Simulation summary

compound & space group & system & functional & remark & result \\
\hline
4H-SiC & P6_3mc & platinum-on-silicon substitution (PtSi), 4H polytype, charge 0, spin 1, on the hexagonal site of Si, about Cs symmetry, nucleus: C with 4 Si at 1.88 to 1.89 Å, 4.76 Å from the atom with the most spin, mean of 4 alike & PBEsol on HSE06 geometries & the ground state is unsure & isotropic ¹³C hyperfine coupling a 7.33 MHz; axial ¹³C hyperfine coupling b (A∥ = a + 2b) 1.21 MHz; net spin on the atom (in its Voronoi cell) 0.023 electrons \\
C & Fd-3m & As on C's site next to Mg on C's site, charge 0, spin 1/2, about C3v symmetry, nucleus: C with 3 C at 1.52 to 1.53 Å and 1 As at 1.83 Å, 1.83 Å from the atom with the most spin, mean of 3 alike & HSE06 & - & isotropic ¹³C hyperfine coupling a 10.3 MHz; axial ¹³C hyperfine coupling b (A∥ = a + 2b) 2.70 MHz; net spin on the atom (in its Voronoi cell) 0.023 electrons; net s spin on the atom (in its PAW sphere) 0.002 electrons; net p spin on the atom (in its PAW sphere) 0.010 electrons \\